First-principles data

At the r²SCAN level, an In atom (bonded to 5 O; to 6 O without the defect; 3.68 Å from the defect) at an O vacancy holding one H (charge -1; as H on metal; the missing O was bonded to 2 In and 2 Zn; nearest metals Zn at 1.9 Å, In at 2.0 Å, In at 2.5 Å, Zn at 2.8 Å and In at 3.5 Å) in amorphous InGaZnO4 (cooled at 270 K/ps) (remark: such values missed their lab check, which had only other elements; a learned potential made the glass; metals trap two of the electrons, and in HSE06 such forms are almost never as stable as charge +1; includes a lasting rearrangement of the glass; the sign means little, as η is near 1) shows a quadrupole coupling C_Q of ¹¹⁵In of 204 MHz and a field-gradient asymmetry η of 0.93.